{"compound": "MnGe2Cl6", "space_group": "C2/m, monoclinic", "method": "r2SCAN+U+rVV10", "energy separation to the next valence band of the same spin [eV]": 0.04}
{"compound": "SrPtAuSn2", "space_group": "P4/nmm, tetragonal", "method": "r2SCAN", "Sr-site V_zz [×10²¹ V/m²]": 1.47, "quadrupole asymmetry parameter for strontium": 0.00, "magnitude of e²qQ/h at the Sr site [MHz]": 10.8, "highest-frequency Sr NQR line [MHz]": 1.81}
{"compound": "Nb2Te9", "space_group": "P-1", "method": "r2SCAN+rVV10", "elastic modulus c44 [GPa]": 14.7, "elastic modulus c55 [GPa]": 9.6, "elastic modulus c66 [GPa]": 11.0, "elastic modulus c14 [GPa]": 2.9, "elastic modulus c15 [GPa]": 8.8, "elastic modulus c16 [GPa]": 6.5}
{"compound": "SnTeSe", "space_group": "Pnma, orthorhombic", "method": "r2SCAN+rVV10", "total solar absorptance of an opaque surface [%]": 51, "luminous transmittance of a 10 nm thick film [%]": 33, "spectral width of the hyperbolic regime [eV]": 0.00, "mean interband ε″ (800–2500 nm)": 22}